Calculated properties

HISS + transition-state theory with r2SCAN prefactors predicts that H at an interstitial site in a-Ga2O3 (structure 3, 180 atoms per cell) (remark: a learned potential made the glass; the activation energy is too high, to judge by measurements) has a log10 of the effective defect diffusivity in cm²/s at 100 °C, Fermi level at the conduction band minimum, including trapping at charge -1 of -23.4, a log10 of the effective defect diffusivity in cm²/s at 200 °C, Fermi level at the conduction band minimum, including trapping at charge -1 of -18.7, a log10 of the effective defect diffusivity in cm²/s at 300 °C, Fermi level at the conduction band minimum, including trapping at charge -1 of -15.6 and a log10 of the effective defect diffusivity in cm²/s at 400 °C, Fermi level at the conduction band minimum, including trapping at charge -1 of -13.5.
r2SCAN + transition-state theory gives an O vacancy in amorphous In-Ga-Zn oxide (In:Ga:Zn = 4:2:3) (168-atom sample no. 5) (remark: a learned potential made the glass; not checked against measurements) a log D (base 10, D in cm²/s) for the +2 charge state at 100 °C of -20.8, a log D (base 10, D in cm²/s) for the +2 charge state at 200 °C of -16.8, a log D (base 10, D in cm²/s) for the +2 charge state at 300 °C of -14.1 and a log D (base 10, D in cm²/s) for the +2 charge state at 400 °C of -12.2.
HSE06 + transition-state theory with r2SCAN prefactors gives interstitial H in non-crystalline Ga-Zn oxide of metal ratio Ga:Zn = 1:5 (sample-averaged value) (remark: a learned potential made the glass; the activation energy is too high, to judge by measurements) a log D (base 10, D in cm²/s) for the +1 charge state at 100 °C of -18.0, a log D (base 10, D in cm²/s) for the +1 charge state at 200 °C of -14.4, a log D (base 10, D in cm²/s) for the +1 charge state at 300 °C of -12.1 and a log D (base 10, D in cm²/s) for the +1 charge state at 400 °C of -10.5.
DD-PBE0 + transition-state theory with r2SCAN prefactors gives oxygen vacancy (V_O) in amorphous gallium zinc oxide with Ga:Zn = 2:1 (structure 7, 168 atoms per cell) (remark: a learned potential made the glass; not checked against measurements; corrected for the glass's own relaxation) a log10 of the effective defect diffusivity in cm²/s at 100 °C, Fermi level at the conduction band minimum, including trapping at charge 0 of -40.7, a log10 of the effective defect diffusivity in cm²/s at 200 °C, Fermi level at the conduction band minimum, including trapping at charge 0 of -32.4, a log10 of the effective defect diffusivity in cm²/s at 300 °C, Fermi level at the conduction band minimum, including trapping at charge 0 of -27.0 and a log10 of the effective defect diffusivity in cm²/s at 400 °C, Fermi level at the conduction band minimum, including trapping at charge 0 of -23.2.
HSE06 + transition-state theory with r2SCAN prefactors predicts that interstitial H in amorphous InGaZnO4 of low density (5.24 g/cm³) (168-atom sample no. 8) (remark: a learned potential made the glass; the activation energy is too high, to judge by measurements) has a log D (base 10, D in cm²/s) for the +1 charge state at 100 °C of -22.4, a log D (base 10, D in cm²/s) for the +1 charge state at 200 °C of -18.1, a log D (base 10, D in cm²/s) for the +1 charge state at 300 °C of -15.3 and a log D (base 10, D in cm²/s) for the +1 charge state at 400 °C of -13.3.
HSE06 (relaxed in HSE06) + transition-state theory with r2SCAN prefactors gives oxygen vacancy in amorphous indium–gallium–zinc oxide (In:Ga:Zn atomic ratio 2:3:1) (structure 7, 174 atoms per cell) (remark: a learned potential made the glass; not checked against measurements; a lower path may be missing) a log10 of the effective defect diffusivity in cm²/s at 100 °C, Fermi level at the conduction band minimum, including trapping at charge 0 of -24.0, a log10 of the effective defect diffusivity in cm²/s at 200 °C, Fermi level at the conduction band minimum, including trapping at charge 0 of -19.0, a log10 of the effective defect diffusivity in cm²/s at 300 °C, Fermi level at the conduction band minimum, including trapping at charge 0 of -15.8 and a log10 of the effective defect diffusivity in cm²/s at 400 °C, Fermi level at the conduction band minimum, including trapping at charge 0 of -13.5.
HSE06 (relaxed in HSE06) + transition-state theory with r2SCAN prefactors predicts that a-In-Ga-Zn-O (In:Ga:Zn = 1:1:4) containing an H_i defect (structure 4, 156 atoms per cell) (remark: a learned potential made the glass; the activation energy is too high, to judge by measurements) has a log D (base 10, D in cm²/s) for the +1 charge state at 100 °C of -15.3, a log D (base 10, D in cm²/s) for the +1 charge state at 200 °C of -12.3, a log D (base 10, D in cm²/s) for the +1 charge state at 300 °C of -10.4 and a log D (base 10, D in cm²/s) for the +1 charge state at 400 °C of -9.1.
HISS + transition-state theory with r2SCAN prefactors predicts that oxygen vacancy (V_O) in amorphous indium gallium oxide with In:Ga = 1:1 (structure 1, 180 atoms per cell) (remark: a learned potential made the glass; not checked against measurements; the highest saddle's energy is only estimated) has a log10 of the effective defect diffusivity in cm²/s at 100 °C, Fermi level at the conduction band minimum, including trapping at charge 0 of -25.8, a log10 of the effective defect diffusivity in cm²/s at 200 °C, Fermi level at the conduction band minimum, including trapping at charge 0 of -20.7, a log10 of the effective defect diffusivity in cm²/s at 300 °C, Fermi level at the conduction band minimum, including trapping at charge 0 of -17.4 and a log10 of the effective defect diffusivity in cm²/s at 400 °C, Fermi level at the conduction band minimum, including trapping at charge 0 of -15.0.
r2SCAN + transition-state theory gives a-In-Sn-Zn-O (In:Sn:Zn = 3:1:2) containing an H_i defect (structure 1, 145 atoms per cell) (remark: a learned potential made the glass; the activation energy is too high, to judge by measurements) a log D (base 10, D in cm²/s) for the +1 charge state at 100 °C of -17.6, a log D (base 10, D in cm²/s) for the +1 charge state at 200 °C of -14.5, a log D (base 10, D in cm²/s) for the +1 charge state at 300 °C of -12.4 and a log D (base 10, D in cm²/s) for the +1 charge state at 400 °C of -10.9.
HSE06 (relaxed in HSE06) + transition-state theory with r2SCAN prefactors predicts that oxygen vacancy (V_O) in amorphous indium zinc oxide with In:Zn = 2:1 (structure 1, 168 atoms per cell) (remark: a learned potential made the glass; not checked against measurements) has a log D (base 10, D in cm²/s) for the +2 charge state at 100 °C of -11.9, a log D (base 10, D in cm²/s) for the +2 charge state at 200 °C of -9.4, a log D (base 10, D in cm²/s) for the +2 charge state at 300 °C of -7.8 and a log D (base 10, D in cm²/s) for the +2 charge state at 400 °C of -6.8.
DD-PBE0 + transition-state theory with r2SCAN prefactors gives interstitial H in amorphous Ga-Zn oxide (Ga:Zn = 1:1) (mean over samples) (remark: a learned potential made the glass; the activation energy is too high, to judge by measurements) a log D (base 10, D in cm²/s) for the +1 charge state at 100 °C of -17.9, a log D (base 10, D in cm²/s) for the +1 charge state at 200 °C of -14.4, a log D (base 10, D in cm²/s) for the +1 charge state at 300 °C of -12.1 and a log D (base 10, D in cm²/s) for the +1 charge state at 400 °C of -10.5.
HSE06 + transition-state theory with r2SCAN prefactors gives oxygen vacancy in amorphous indium–gallium–zinc oxide (In:Ga:Zn atomic ratio 1:4:1) (structure 1, 174 atoms per cell) (remark: a learned potential made the glass; not checked against measurements; corrected for the glass's own relaxation; a lower path may be missing) a log D (base 10, D in cm²/s) for the +2 charge state at 100 °C of -33.2, a log D (base 10, D in cm²/s) for the +2 charge state at 200 °C of -26.8, a log D (base 10, D in cm²/s) for the +2 charge state at 300 °C of -22.6 and a log D (base 10, D in cm²/s) for the +2 charge state at 400 °C of -19.7.
HSE06 + transition-state theory with r2SCAN prefactors predicts that interstitial H in amorphous In-Ga-Zn oxide (In:Ga:Zn = 5:1:6) (162-atom sample no. 5) (remark: a learned potential made the glass; the activation energy is too high, to judge by measurements) has a log D (base 10, D in cm²/s) for the +1 charge state at 100 °C of -15.7, a log D (base 10, D in cm²/s) for the +1 charge state at 200 °C of -12.7, a log D (base 10, D in cm²/s) for the +1 charge state at 300 °C of -10.7 and a log D (base 10, D in cm²/s) for the +1 charge state at 400 °C of -9.4.
DD-PBE0 + transition-state theory with r2SCAN prefactors predicts that oxygen vacancy (V_O) in amorphous indium zinc oxide with In:Zn = 1:1 (structure 6, 162 atoms per cell) (remark: a learned potential made the glass; not checked against measurements) has a log10 of the effective defect diffusivity in cm²/s at 100 °C, Fermi level at the conduction band minimum, including trapping at charge 0 of -19.8, a log10 of the effective defect diffusivity in cm²/s at 200 °C, Fermi level at the conduction band minimum, including trapping at charge 0 of -15.9, a log10 of the effective defect diffusivity in cm²/s at 300 °C, Fermi level at the conduction band minimum, including trapping at charge 0 of -13.4 and a log10 of the effective defect diffusivity in cm²/s at 400 °C, Fermi level at the conduction band minimum, including trapping at charge 0 of -11.7.
DD-PBE0 + transition-state theory with r2SCAN prefactors gives an O vacancy in amorphous In-Ga oxide (In:Ga = 1:2) (180-atom sample no. 4) (remark: a learned potential made the glass; not checked against measurements; corrected for the glass's own relaxation) a log D (base 10, D in cm²/s) for the +2 charge state at 100 °C of -19.1, a log D (base 10, D in cm²/s) for the +2 charge state at 200 °C of -15.3, a log D (base 10, D in cm²/s) for the +2 charge state at 300 °C of -12.8 and a log D (base 10, D in cm²/s) for the +2 charge state at 400 °C of -11.2.
HSE06 (relaxed in HSE06) + transition-state theory with r2SCAN prefactors predicts that oxygen vacancy in amorphous indium–gallium–zinc oxide (In:Ga:Zn atomic ratio 2:1:2) (structure 4, 161 atoms per cell) (remark: a learned potential made the glass; not checked against measurements; corrected for the glass's own relaxation) has a log10 of the effective defect diffusivity in cm²/s at 100 °C, Fermi level at the conduction band minimum, including trapping at charge 0 of -21.0, a log10 of the effective defect diffusivity in cm²/s at 200 °C, Fermi level at the conduction band minimum, including trapping at charge 0 of -16.9, a log10 of the effective defect diffusivity in cm²/s at 300 °C, Fermi level at the conduction band minimum, including trapping at charge 0 of -14.2 and a log10 of the effective defect diffusivity in cm²/s at 400 °C, Fermi level at the conduction band minimum, including trapping at charge 0 of -12.2.